Calculated properties

iron nickel boride Fe2Ni2B3 (C2/c); PET-OMat-S (machine-learned potential); ΔHf: -0.22 eV/atom